{"compound": "Au5Ag5Pt2", "space_group": "Pmma, no. 51", "system": "2 + 2 superlattice", "method": "LDA", "remark": "doubtful: it includes the strain energy of another functional's geometry", "energy of formation [eV per atom]": 0.02}